Simulation summary

gaseous YHCl2 by PBE0-D3(BJ) -> Y-H distance (centre to ligand) 1.965 Å, Y-Cl distance (centre to ligand) 2.438 Å, intrinsic atomic orbital charge on the central Y 1.30 e, Bader charge on the central Y 2.12 e